crystal & space group & system & theory & remark & result \\
\hline
orthorhombic Al$_{2}$CuPd$_{2}$Y$_{3}$Mg & Amm2, no. 38 & neutral magnesium on the aluminum site, 36-atom supercell & WC & - & density of states within about 0.4 eV of the Fermi level 0.637 states/eV per atom \\
CaF$_{6}$Si & Fm$\bar{3}$m, No. 225 & $\mathrm{Vac_{Ca}}^{0}$ defect, 32-atom cell & TASK & - & net spin moment of the cell 2 μB; largest spin moment on one atom 0.202 μB \\
monoclinic ZnRuCa & C2/m, no. 12 & strontium-on-calcium substitution, 1 out of 12 & HSE06 & doubtful: the cell isn't fully relaxed & substitution energy 0.60 eV \\
VPd3 & Pm-3m & Mo substituting for Pd, 1 in 24 & r²SCAN & doubtful & substitution energy 1.32 eV \\
(110)-oriented tetragonal BiNbZr$_{2}$ surface & P4/mmm, no. 123 & film 12.9 angstroms in thickness & r²SCAN & - & work function 4.06 eV \\
CaRuFeP2 & I-4m2 & - & BLYP & - & density of states within about 0.4 eV of the Fermi level 0.424 states/eV per atom \\
(010)-oriented orthorhombic Zn$_{2}$Hg$_{2}$CdSe$_{5}$ surface & Imm2, no. 44 & film 4.2 angstroms in thickness & r²SCAN & - & ionization energy 5.57 eV \\
PdSrSb & - & (11$\bar{2}$0)-oriented slab, ~9 Å thick, indexed on the ordered crystal's axes & MS-PBEl & - & density of states within about 0.2 eV of the Fermi level 0.672 states/eV per atom \\
(100)-oriented tetragonal Ag$_{4}$Pt$_{5}$ surface & I4/mmm, no. 139 & film 8.5 angstroms in thickness & PBEsol & - & density of states within about 0.2 eV of the Fermi level 1.012 states/eV per atom \\
tetragonal AlPt$_{6}$Mg & P4/mmm, no. 123 & neutral vacancy on the platinum sublattice (next to 4 Mg and 8 Pt), 32-atom supercell & HSE06 & - & density of states within about 0.4 eV of the Fermi level 0.556 states/eV per atom \\
monoclinic RuAsS & P2$_{1}$, no. 4 & - & r²SCAN & - & energy of formation -0.61 eV/atom \\
tetragonal GaMoO$_{4}$ & I4$_{1}$md, no. 109 & - & PBEsol & - & density of states within about 0.4 eV of the Fermi level 0.398 states/eV per atom; spin polarisation near the Fermi level 41.53 %; largest spin moment on one atom 0.735 μB \\
cubic AlTa$_{6}$Ge & Pm$\bar{3}$, no. 200 & - & LDA & - & density of states within about 0.4 eV of the Fermi level 1.078 states/eV per atom \\
orthorhombic AuCuNi$_{5}$Ir & Immm, no. 71 & - & r²SCAN & - & computed band gap 0.00 eV \\
tetragonal TiScP & P4/nmm, no. 129 & - & r²SCAN & - & volume 16.6 Å³/atom \\
rhombohedral ReKBr$_{6}$ & R$\bar{3}$, no. 148 & - & HSEsol & - & largest spin moment on one atom 1.778 μB \\
(10$\bar{1}$0)-oriented trigonal Mo$_{2}$FeKO$_{8}$ surface & P$\bar{3}$m1, no. 164 & film 4.9 angstroms in thickness & HSE12 & doubtful: the run may have ended in a false, metastable or unconverged electronic or spin state & electron affinity 3.48 eV \\
tetragonal PdLa$_{2}$BaO$_{5}$ & P4/mbm, no. 127 & chlorine-on-oxygen substitution (6-fold site), 1 out of 20 & r²SCAN & - & net spin moment of the cell 1 μB; largest spin moment on one atom 0.635 μB \\
orthorhombic Ga$_{4}$AlZn$_{2}$Ba & Immm, no. 71 & - & r²SCAN & - & energy of formation -0.24 eV/atom \\
tetragonal Nb$_{2}$Ti$_{5}$HfN$_{8}$ & I4/mmm, no. 139 & neutral vacancy on the niobium sublattice, 32-atom supercell & PBEsol & - & density of states within about 0.4 eV of the Fermi level 0.405 states/eV per atom \\
tetragonal CsBrF & I4/mmm, no. 139 & - & LAK & - & computed band gap 3.27 eV \\
(110)-oriented tetragonal AuMoTi$_{2}$ surface & P4/mmm, no. 123 & film 11.3 angstroms in thickness & BLYP & doubtful: it includes the strain energy of another functional's geometry & surface energy 1.36 J/m2 \\
cubic VTi$_{3}$N$_{4}$ & Pm$\bar{3}$m, no. 221 & - & LDA & - & density of states within about 0.4 eV of the Fermi level 0.528 states/eV per atom; largest spin moment on one atom 0.000 μB \\
(110)-oriented cubic FeMnTi$_{2}$ surface & Fm$\bar{3}$m, no. 225 & film 4.1 angstroms in thickness & BEEF-vdW & doubtful & net moment 0.55 μB/atom \\
Hf7TaC6N2 & Cm & neutral Hf vacancy (site 6 of 7), 48-atom cell & HSE06 & - & density of states within about 0.4 eV of the Fermi level 0.138 states/eV per atom \\
orthorhombic Ca$_{2}$GeP$_{2}$ & Cmc2$_{1}$, no. 36 & - & MACE-MPA-0 (machine-learned potential) & - & volume 22.8 Å³/atom \\
(001)-oriented cubic Zn$_{2}$Ta$_{3}$N surface & P4$_{1}$32, no. 213 & film 5.2 angstroms in thickness & r²SCAN & doubtful: the gap is so narrow that the bands may be crossed or inverted & computed smallest direct gap 0.091 eV \\
Sn$_{2}$In$_{3}$Mg & - & (010)-oriented slab, ~14 Å thick, indexed on the ordered crystal's axes & HSE06 & - & work function 4.15 eV \\
BaScIrO6 & P312 & neutral Ba interstitial, 27-atom cell & HISS & - & net spin moment of the cell 8 μB; largest spin moment on one atom 1.393 μB \\
Rh5Ni2 & I4/mmm & neutral Rh vacancy (site 3 of 3), 35-atom cell, Ni-rich & SevenNet-l3i5 (machine-learned potential) & - & defect formation energy 0.98 eV \\
(11$\bar{2}$0)-oriented trigonal RhLiRb$_{2}$H$_{6}$ surface & P$\bar{3}$m1, no. 164 & film 5.9 angstroms in thickness & HSE06 & - & surface energy 0.29 J/m2 \\
(100)-oriented orthorhombic LaGe surface & Cmcm, no. 63 & film 4.5 angstroms in thickness & r²SCAN & - & work function 2.96 eV \\